r2SCAN+rVV10 run on bare Rh(111), band of the umbrella of CH3 bonded to N (2 modes per cell) at the reacting site before the step NMe2* + H* → HNMe2 (earlier: HNMe2 dissociates at a bond to H), 1.0 nm² cell (remark: such values missed their lab check in r2SCAN+rVV10) finished: intensity-weighted mean harmonic frequency = 1436 1/cm, ν̃_harm with H replaced by ²H = 1058 1/cm
HSE06 run on Si dangling bond (backed by two Si and one O) with added O near the interface of HfO2/SiO2 on Si(001), 0.6 Å into the Si from interface 1, the upper (001) face of Si against SiO2 (remark: one site in one model) finished: net magnetic moment (spin only) in charge state 0 = 1 Bohr magnetons, shortest interatomic distance from the O atom to a bonded neighbour, Si, charge state 0 = 1.547 Å, IAO charge on the oxygen atom (q = 0) = -0.88 e, largest Hirshfeld-projected spin on any one atom, an O atom, charge state 0 = 0.21 Bohr magnetons
one-shot HSE06 on r2SCAN+rVV10 orbitals and geometries run on a free-standing (100) film of 2 cation layers cut from α-PbO2-type (Pbcn) GeO2, indexed on a 4.3 × 5.3 × 4.8 Å cell, bare (remark: not checked against measurements; the film left that phase as it relaxed, and what it became depends on the search; the k-mesh can miss a band edge) finished: average ionization potential of the two surfaces = 9.36 eV, electron affinity χ (two-surface average) = 5.40 eV, calculated band gap (counting any surface states) = 4.0 eV
HSE06 run on Si dangling bond (backed by three Si) with added S near the interface of SiO2 on Si0.75Ge0.25(001) strained to Si, 0.8 Å into the Si0.75Ge0.25 from interface 2 (remark: one site in one model; the site was built around H, so may be tight; a lower structure may be missing; the passivant also bonds to other atoms; its depth differs with its charge; not checked against measurements) finished: Eb(S) at constant q = -1 (vs. free S atom, Eb > 0 means bound) = 3.20 eV
r²SCAN run on amorphous In-Ga-Zn oxide (In:Ga:Zn = 5:1:3), Zn atom (bonded to 5 O; to 4 O without the defect; 2.56 Å from the defect) at interstitial H (charge -1; as a hydroxyl; nearest metals Zn at 2.6 Å, Zn at 2.6 Å, In at 2.6 Å, In at 2.6 Å and Ga at 2.7 Å) (remark: not checked against measurements; a learned potential made the glass; metals trap two of the electrons, and in HSE06 such forms are almost never as stable as charge +1; includes a lasting rearrangement of the glass; without the cell's charged background, about 0.2 eV higher per unit of positive charge; with the core hole its sign may differ) finished: initial-state Zn 1s core-level shift (CLS) from the mean Zn binding energy in the defect-free film = -0.02 eV, initial-state Zn 1s core-level shift (CLS) from the same atom's binding energy in the pristine structure = -0.29 eV
r²SCAN run on W-doped cubic SrTiO3 (Pm-3m) with 12.5% of the Ti sites substituted (2.1×10²¹ cm⁻³), periodic array of neutral dopants, at the undoped r2SCAN lattice, no spin-orbit coupling (remark: the same calculation in HSE06 missed its lab check) finished: optical effective mass of electrons m*_opt = 0.838 mₑ, bare free-carrier plasmon energy = 2.63 eV
DD-r2SCAN run on wurtzite AlN (space group P63mc, No. 186), S–Zr complex (S(N)–Zr(Al)), in its lowest form at each charge (remark: not checked against measurements) finished: (0/+) thermodynamic transition level above the valence band edge = 4.93 eV, shift per unit pressure of the (+1/0) defect level measured from the valence band edge, ET − EV = 5 meV/GPa, d[EC − ε(+1/0)]/dP = 39 meV/GPa
HISS run on cubic diamond (C), substitutional Au dopant, net spin 2 μB at charge -1 and 1 μB at charge -2 (remark: such values missed their lab check) finished: E_rel (q = -1, from the q = -2 geometry) = 0.17 eV, SHR in charge state -1, from the geometry of charge state -2 = 5.9, effective mode energy in charge state -1, one-dimensional -1/-2 configuration coordinate = 29 meV, E_rel (q = -2, from the q = -1 geometry) = 0.16 eV, SHR in charge state -2, from the geometry of charge state -1 = 5.4, effective mode energy in charge state -2, one-dimensional -1/-2 configuration coordinate = 30 meV
PBEsol on rescaled r2SCAN geometries run on AlTi (space group P4/mmm, No. 123), free-standing 1.14 nm diameter [110] nanowire, indices of the four-atom cell, 18 atoms per repeat, as Al9Ti9, 300 K, current along the wire (remark: not checked against measurements) finished: ballistic conductance = 7.78 G₀, conductance per unit cross-section in the ballistic limit = 0.593 ×10¹⁵ S/m², ballistic G/A as a fraction of the bulk value = 0.668, electrical conductivity normalized to the bulk value for the same constant relaxation time = 0.384, majority-spin fraction of the ballistic conductance = 49 %
HISS run on B on Si's site near the interface of SiO2 on Si3N4, 0.8 Å into the amorphous SiO2 from interface 2, at a site bonded to 1 N + 3 O (remark: one site in one model; the same calculation in HSE06 missed its lab check) finished: E(0/-1) − EV, with EV of amorphous Si3N4 = 0.78 eV
HISS run on V_O defect in amorphous In-Sn oxide, In/Sn = 5/1 (remark: a learned potential made the glass; leaves out levels buried in the valence band; some of its traps are shallow in r2SCAN, and may ionise in a larger cell) finished: standard deviation among sites of the filled Kohn-Sham defect level, charge state 0 = 0.32 eV
G0W0@ωB97X-D3(BJ)//ωB97X-D3(BJ) run on gaseous MoCpCl(CO)3, name: tricarbonylchloro(cyclopentadienyl)molybdenum (remark: not checked against measurements) finished: IE of occupied level 7, numbered from the top with degenerate levels merged = 11.1 eV, IE of occupied level 8, numbered from the top with degenerate levels merged = 13.8 eV, IE of occupied level 9, numbered from the top with degenerate levels merged = 14.1 eV, IE of occupied level 10, numbered from the top with degenerate levels merged = 14.5 eV, IE of occupied level 11, numbered from the top with degenerate levels merged = 14.8 eV, IE of occupied level 12, numbered from the top with degenerate levels merged = 15.1 eV
HSE06 (partly with r2SCAN force constants) + T-matrix and Boltzmann transport run on cubic AsB (space group F-43m, No. 216), Cl interstitial defect, charge +1, no free-carrier scattering, 1e20 defects/cm³ (remark: the same calculation in r2SCAN missed its lab check on dopants that give free carriers; from a small supercell, whose images affect the defect strongly; rough, as an atom is too loosely held to be harmonic) finished: lattice thermal conductivity (LTC) at T = 200 K = 209 W m⁻¹ K⁻¹, lattice thermal conductivity (LTC) at T = 400 K = 133 W m⁻¹ K⁻¹, lattice thermal conductivity (LTC) at T = 600 K = 107 W m⁻¹ K⁻¹
HSE06-D3(BJ)//r2SCAN+rVV10 run on (0001)-oriented LaF3 surface, ligand transfer F* + Al(CH3)3 → CH3* + AlF(CH3)2, which hands CH3 to a top La atom (originally bonded to 9 F; already with 1 CH3 in place of as many F), 1.33 nm² cell (remark: not checked against measurements; the ligand ends on another atom) finished: overall reaction energy, separated reactants to separated products = 0.80 eV, energy to desorb the gaseous product = 1.10 eV
r2SCAN on r2SCAN+rVV10 geometries run on aminated monoclinic HfO2(001), with 3.8 bridging NH2 and 3.8 bridging OH per nm², C atom (bonded to 3 H and C; C-C 1.50 Å) of intact adsorbed acetylacetone (enol), coverage 0.95 per nm² (remark: the surface is metastable, as it has a lower form; at best metastable, as a reacted form is lower) finished: initial-state Bader charge of C (no core hole) = 0.02 e, net Bader charge of the core-ionized carbon atom, core-hole charge included = -1.13 e, Bader electron gain ΔN of the adsorbate in response to core ionization (overestimates the transferred charge) = 0.10
r2SCAN+rVV10 run on (Li, V)-codoped w-AlN with Li on 8.33% and V on 8.33% of cation sites, stress-free, one quasi-random Al40Li4V4N48 cell finished: average effective coordination number of Al = 3.9
RPBE run on a 6-atom Re cluster on Ti(0001), unreacted with the surface (remark: the same calculation in r2SCAN+rVV10 missed its lab check; a larger cell may hold a lower, longer shape; the slab's magnetism may be an artefact) finished: total energy difference, heaped or upright configuration minus flat-lying configuration = 1.28 eV
PBEsol run on pristine hexagonal La2O3(0001), band of the umbrella of CH3 bonded to N (mixed with the antisymmetric deformation of CH3 bonded to N; 2 modes per cell) at the reacting site after the step SiMe3(NMe2) → SiMe3* + NMe2*, 1.2 nm² cell (remark: such values missed their lab check in r2SCAN+rVV10; the product may have lower forms) finished: intensity-weighted mean harmonic frequency = 1356 1/cm
r2SCAN+rVV10 run on tetragonal (P4mm) KNbO3(001) sandwiched between short-circuited Ir(001) electrodes, 16 cation planes thick, ending in NbO2 below and KO above, fcc Ir strained to fit the film, abrupt single-domain model, polarized toward the top interface, reached by spontaneous reversal from the opposite polarity, at the interface that the polarization points toward (remark: not checked against measurements) finished: areal number density of film O to electrode Ir contacts = 6.3 per nm², shortest contact distance between film O and electrode Ir atoms = 2.26 Å, mean contact distance d(O_film–Ir_electrode) = 2.26 Å, areal number density of film K to electrode Ir contacts = 31.7 per nm², shortest contact distance between film K and electrode Ir atoms = 2.76 Å, mean contact distance d(K_film–Ir_electrode) = 3.56 Å
PBEsol ΔSCF on HSE06 geometries run on Al2O3 on InGaZn4O7 (both amorphous), O atom (bonded to 1 Al at 1.72 Å and 2 Zn at 1.89 to 1.90 Å; bonded to the added Zn; 0.3 Å into the amorphous InGaZn4O7 from the interface) at Zn on Al's site (charge -1; 0.2 Å into the amorphous InGaZn4O7 from the interface) in a stack (remark: atoms' shifts narrowly missed their lab check; one small model of the interface) finished: change in the same atom's O 1s binding energy on introducing the defect = -0.87 eV, initial-state O 1s binding energy shift relative to the same atom in the defect-free structure = -0.61 eV, contribution of final-state screening to the oxygen 1s XPS shift compared with the same atom without the defect = -0.26 eV
RPBE on r2SCAN geometries run on MoP (space group P-6m2, No. 187), Mn substituting for Mo (remark: not checked against measurements) finished: solution energy of Mn relative to bulk Mn and bulk Mo = 0.83 eV
ωB97M-V/SMD//B3LYP-D4 run on cleavage of the Si–C bond in Si(OSiH3)(OH)2-CH3, a molecular model of low-k organosilicate glass, by aqueous HF + H3O⁺, 3 further explicit waters, etchant at 1 mol/L, its parts already together, associative path (remark: this method missed its lab check) finished: Δ‡G at 25 °C (greatest increase from the reactants or any preceding local minimum) = 157.8 kJ/mol, log₁₀(k_TST/s⁻¹) per bond (25 °C, [preassociated etchant] = 1 M) = -14.9
rev-vdW-DF2//r2SCAN+rVV10 run on (101) surface of α-cristobalite SiO2 with 4.9 Q³ silanols per nm², reaction O-SiH2I* + H2O2 → O-SiHI(OH)* + H2O (oxidant's insertion; following O-H* + SiH2I2 → O-SiH2I* + HI; the grafted Si is bonded to one O of the surface), 1.63 nm² cell (remark: not checked against measurements; other bonds change too) finished: overall reaction energy ΔE (isolated reactants → isolated products) = -4.68 eV, net energy change for adsorption plus surface reaction, starting from separated reactants and excluding product desorption = -5.38 eV, energy of desorption of the volatile reaction product = 0.70 eV
HSE06 on r2SCAN geometries run on C-doped cubic BN (F-43m) with 1.56% of the N sites substituted (1.3×10²¹ cm⁻³), periodic array of neutral dopants, at the undoped r2SCAN lattice, site symmetry 3m, no spin-orbit coupling (remark: not checked against measurements; another form is close in energy, and other methods may prefer it) finished: calculated mean energy of the minority-spin C p level in the gap above the valence band edge = 1.27 eV, calculated E − EV at the bottom of the minority-spin C p gap level = 0.98 eV, calculated E_top(C p, minority spin, in gap) − E_VBM = 1.50 eV, filling of the minority-spin C p level in the gap = 0.0 %, share on C of the minority-spin C p level in the gap = 28 %